Computed values

| formula | case | functional | remark | acceptor level (0/1-) above Ev [eV] | acceptor level (0/1-) below Ec [eV] |
|---|---|---|---|---|---|
| 4H-carborundum | defect pair of a silicon-on-carbon antisite defect and an interstitial hydrogen atom, k-type C site, M = 1 μB (q = 0), M = 0 μB (q = -1), metastable structure at q = 0 | HISS | one charge is never the lowest (negative U); this method missed its lab check | 1.74 | 1.94 |